Simulation summary

Q: What does PET-OMAD-S (machine-learned potential) give for the (010) surface of Y6Rh5Cu [Cmmm] (7.2 Å film)?
A: The specific surface energy is 1.28 J/m².

Task: estimate the HSE06 result for the Ta-W compound Ta3W5 [Im-3m, #229].
Answer: near-Fermi-level density of states (DOS, window half-width ≈ 0.4 eV) 0.476 states/eV per atom

Task: estimate the PBEsol result for a (0 0 1) slab of Ag2PO4 [Fddd, #70] (film thickness 5.9 Å).
Answer: mean nearest-neighbour (NN) spacing 1.714 Å, vertical distance between the film's topmost and bottommost nuclei 5.274 Å and smallest interatomic separation 1.535 Å

Task: estimate the WC result for the Ti-Co-Al compound TiCoAl2 [R-3m, #166].
Answer: calculated bandgap energy 0.00 eV

Q: What does HSE12s+SOC give for a (1 1 0) slab of TaWGe2Si2 [P4/mmm, #123] (film thickness 4.6 Å)?
A: The near-Fermi-level density of states (DOS, window half-width ≈ 0.2 eV) is 0.428 states/eV per atom.

Task: estimate the HSE06+D3(BJ) result for a nanosheet of HfPt4S4Se6 [C2/m, #12] (1L) (remark: doubtful: it includes the strain energy of another functional's geometry).
Answer: formation energy per atom -0.56 eV/atom

Task: estimate the r2SCAN result for the (100) surface of Ni4Cu3Zn [I4/mmm] (5.9 Å film) (remark: doubtful: the cells may be in different spin or electronic states, so their differences needn't come from the stated change).
Answer: E_vac − EF 4.98 eV

Task: estimate the PET-OMat-S (machine-learned potential) result for the Rh-Cu compound Rh3Cu7 [C2/m, #12] (remark: without LO-TO splitting).
Answer: highest phonon wavenumber at q = 0 (without LO–TO splitting) 248 1/cm

Q: What does r²SCAN+rVV10 give for a (0 1 0) slab of lithium iron aluminum oxide (LiFeAl2O6) [C2/m, #12] (film thickness 16.8 Å) (remark: not the ground state)?
A: The conduction band minimum below the vacuum level is 5.46 eV.

Q: What does HSEsol give for the (010) surface of MgHgZnS3 [Imm2] (6.0 Å film)?
A: The VBM depth below vacuum is 6.24 eV.

Q: What does PBEsol give for the Si_{As} defect in Ga4NP2As [Pmm2, #25] (1 out of 4) (remark: doubtful)?
A: The cell spin magnetic moment is 0.223 μ_B and the largest single-site spin moment (m_max) is 0.032 μ_B.

Task: estimate the LDA+U result for a (1 1 0) slab of silver manganese chromium sulfide (Ag2MnCr2S6) [C2/m, #12] (film thickness 10.1 Å).
Answer: conduction band minimum below the vacuum level 5.40 eV

Q: What does r²SCAN+SOC give for the Zr_{W} defect in Ti-Ta-W compound TiTa6W [Pm-3, #200] (1 out of 4)?
A: The near-Fermi-level density of states (DOS, window half-width ≈ 0.4 eV) is 0.942 states/eV per atom.

Task: estimate the r²SCAN+D3(BJ) result for the Sb_{As} defect in AsP [P21/m, #11] (1 out of 16) (remark: doubtful).
Answer: lattice constant a 4.576 Å and relative change in volume per atom 1.006 %

Q: What does MACE-MPA-0 (machine-learned potential) give for ordered In0.75Ga0.25As0.5P0.5 [Pmm2, #25]?
A: The mean atomic volume is 26.7 Å³ per atom.

Q: What does HISS give for the (100) surface of Sr2MnO3Cl [P4/nmm] (5.8 Å film)?
A: The magnetic moment per atom is 0.57 Bohr magnetons per atom.

Q: What does r2SCAN give for a (11-20) slab of thallium hexafluorogermanate [P-3m1, #164] (film thickness 8.7 Å)?
A: The specific surface energy is 0.26 J/m².

Task: estimate the HSE06 result for the (110) surface of CuIrS2 [P21/m] (12.2 Å film).
Answer: conduction band minimum below the vacuum level 4.17 eV

Task: estimate the GAM result for a (1 0 0) slab of ordered Hg0.75Zn0.25Se [I-42m, #121] (film thickness 15.0 Å) (remark: doubtful: it includes the strain energy of another functional's geometry).
Answer: specific surface energy 0.35 J/m²

Task: estimate the HSE06 result for a (1 1 0) slab of lithium oxide [P42/mnm, #136] (film thickness 9.1 Å).
Answer: calculated bandgap energy 3.24 eV
When bulk Li2O (Fm-3m) is measured, the band gap is 8.0 eV (single crystal).

Task: estimate the PBEsol result for calcium platinum arsenide (Ca2PtAs2) [C2/m, #12].
Answer: near-Fermi-level density of states (DOS, window half-width ≈ 0.2 eV) 0.312 states/eV per atom, G_VRH 31.92 GPa, aggregate Young's modulus Y (VRH) 82.23 GPa, Poisson's ratio from the Hill-averaged bulk and shear moduli 0.288, isotropic aggregate VP 4.082 km/s and transverse sound velocity vt of the polycrystalline aggregate 2.228 km/s

Task: estimate the r2SCAN result for the Au_{Ti} defect (7-fold site) in titanium boride (Ti3B4) [C2/m, #12] (1 out of 15).
Answer: substitution energy 2.98 eV

Task: estimate the r2SCAN result for the V_{Cd}[0] defect (site 4 of 4) in ordered Cd0.5Zn0.5S0.875Te0.125 [Pm, #6] (32-atom host supercell) (remark: doubtful: the moment doesn't fit the electron count, so bands are partly filled on this k-mesh).
Answer: cell spin magnetic moment 1.333 μ_B and largest single-site spin moment (m_max) 0.195 μ_B

Task: estimate the r²SCAN+rVV10 result for a (0 1 0) slab of potassium gold cobalt oxide (K2AuCoO4) [Amm2, #38] (film thickness 6.6 Å) (remark: doubtful: it includes the strain energy of another functional's geometry).
Answer: specific surface energy 0.34 J/m²

Task: estimate the r2SCAN result for a (1 0 0) slab of Mg-La-Zn-In compound MgLaZnIn2 [I-4m2, #119] (film thickness 6.7 Å).
Answer: calculated bandgap energy 0.00 eV

Task: estimate the r²SCAN+rVV10 result for the Sb_{Si} defect (next to 1 Al and 6 Mn) in manganese aluminum silicide (Mn3Al2Si3) [P-1, #2] (1 out of 12) (remark: doubtful).
Answer: cell spin magnetic moment 10.98 μ_B

Task: estimate the LDA result for a (1 0 1) slab of Y-Ga compound YGa6 [P4/nbm, #125] (film thickness 11.6 Å) (remark: doubtful).
Answer: near-Fermi-level density of states (DOS, window half-width ≈ 0.2 eV) 0.309 states/eV per atom

Task: estimate the PET-OMat-S (machine-learned potential) result for the Ta_{i}[0] defect in tantalum niobium indium carbide (TaNbInC) [P-6m2, #187] (32 atoms per supercell, pure elements as reference).
Answer: ΔEf 6.24 eV

Task: estimate the r2SCAN result for the Zn_{Pt} defect in Mn-Pt-Ni compound Mn3PtNi4 [Cmmm, #65] (1 out of 4).
Answer: near-Fermi-level density of states (DOS, window half-width ≈ 0.4 eV) 0.578 states/eV per atom, spin polarization around the Fermi energy -28.06 %, cell spin magnetic moment 55.85 μ_B and largest single-site spin moment (m_max) 3.797 μ_B

Q: What does r2SCAN give for a (1 0 1) slab of Pt-Cu compound PtCu4 [I4/mmm, #139] (film thickness 10.8 Å)?
A: The near-Fermi-level density of states (DOS, window half-width ≈ 0.2 eV) is 0.353 states/eV per atom.

Q: What does PBEsol give for the Ti-Zn-Sn compound Ti2ZnSn [I4/mmm, #139]?
A: The mean atomic volume is 16.6 Å³ per atom.

Task: estimate the HSE06 result for the V_{N}[0] defect (site 4 of 4) in ordered Zr0.875Ti0.125N [P4/mmm, #123] (32 atoms per supercell, pure elements as reference) (remark: doubtful: it includes the strain energy of another functional's geometry).
Answer: ΔEf 3.47 eV